First-principles data

AlB2-type manganese diboride | PBEsol+DMFT | maximum dynamically screened moment of a d shell in the paramagnetic state: 1.819 Bohr magnetons | maximum instantaneous local moment of a d shell: 2.501 Bohr magnetons
Be2Zn3CdSe2Te4 in C2, -2% uniaxial strain along [100] | r2SCAN+SOC | calculated Eg^dir: 1.546 eV
tetragonal Mo₄RuNb₃ in P4/mmm | r2SCAN+rVV10 | V/N: 16.1 Å³ per atom
tetragonal ordered InAs₀.₅Sb₀.₅ in P4/nmm | PET-OMat-S (machine-learned potential) | enthalpy of formation: 0.00 eV/atom
monoclinic Cd₂Hg₂Se₃Te in Pm, ε_biax = -1.5% in the (100) plane | HSE06 hybrid DFT | calculated Eg^dir: 0.331 eV
tetragonal GaZn₂SrGe in I4mm | DFT (PBEsol) | elastic stiffness constant C33: 120.5 GPa | elastic stiffness constant C44: 51.91 GPa | free-carrier plasma energy averaged over all directions: 4.863 eV | ωp (basal plane): 5.335 eV | free-carrier plasma energy in the c direction: 3.745 eV | direction-averaged resistivity scaling figure of merit (ρ0λ): 18.23 10⁻¹⁶ Ω m²
tetragonal Ba₂Al₄Si₃Sn in P-4m2 | HSE06 hybrid DFT | enthalpy of formation: -0.23 eV/atom
Hf3Pt2Au in P4/mmm | PET-OMat-S (machine-learned potential) | V/N: 18.8 Å³ per atom